Formula & Space group & Case & Method & Remark & Result \\
\hline
PbCd$_{2}$ZnSe$_{4}$ (010) & Cm, monoclinic & 10.6 Å thin film & HSE06 & - & electron affinity χ 3.66 eV \\
Y$_{3}$MnAl$_{3}$SiGe & P$\bar{6}$, hexagonal & - & LDA & - & magnetization M 0.17 Bohr magnetons per atom \\
SrNiSi$_{2}$ & - & slab model of the (11$\bar{2}$0) surface, thickness t ≈ 10 Å (ordered-cell indices), Ir substitution at the outermost Ni sites & r²SCAN & - & average DOS within approximately ±0.2 eV of the Fermi level 0.418 states/eV per atom \\
SC16 GaAs & - & substitutional iron on the gallium site, 1 out of 16 & PBEsol & doubtful: the moment doesn't fit the electron count, so bands are partly filled on this k-mesh & total magnetic moment per cell 3.339 Bohr magnetons; maximum local spin moment 2.633 Bohr magnetons \\
Ag2GeS3 & Imm2 & - & BEEF-vdW & - & average DOS within approximately ±0.2 eV of the Fermi level 0.040 states/eV per atom \\
LaPt$_{4}$CuGa$_{2}$ (11$\bar{2}$0) & R$\bar{3}$m, rhombohedral & 6.4 Å thin film & HSE06 & doubtful: it includes the strain energy of another functional's geometry & surface energy σ 1.32 J/m^2 \\
Ag$_{3}$Cu$_{2}$Al$_{3}$ (11$\bar{2}$0) & P3m1, trigonal & 4.3 Å thin film & PBEsol & doubtful & average DOS within approximately ±0.2 eV of the Fermi level 0.392 states/eV per atom \\
monoclinic HfO$_{2}$ (110) & P2$_{1}$/c, monoclinic & 7.2 Å thin film & HSE06 & - & E$_{vac}$ − E$_{VBM}$ 7.01 eV \\
Ta$_{3}$Nb$_{8}$ & C2/m, monoclinic & neutral antisite tantalum on the niobium sublattice (next to 3 Nb and 5 Ta), supercell of 33 atoms & HSE06 & - & average DOS within approximately ±0.4 eV of the Fermi level 1.175 states/eV per atom \\
ZrCoNi$_{5}$Si$_{6}$ & Cmm2, orthorhombic & - & PBEsol & - & computed energy band gap 0.00 eV \\
Pd$_{2}$Ni (001) & I4/mmm, tetragonal & 21.8 Å thin film & r²SCAN & doubtful: it includes the strain energy of another functional's geometry & surface energy σ 1.60 J/m^2 \\
Pb3Sn3S2Se4 & P-3m1 & - & PBEsol & - & lowest zone-center optical phonon frequency (negative if imaginary) 31.59 1/cm \\